| formula | system | theory | f-orbital spin population in the atom's PAW sphere [electrons] |
|---|---|---|---|
| baddeleyite (zirconia) | (N_O–N_O) defect complex, charge +1, spin 1/2, on the O site with 3 Zr at a mean 2.09 Å and the O site with 3 Zr at a mean 2.09 Å, about C1 symmetry, nucleus: Zr with 6 O at 2.04 to 2.30 Å and 1 N at 2.22 Å, 3.07 Å from the atom with the most spin | HSE06 | 0.001 |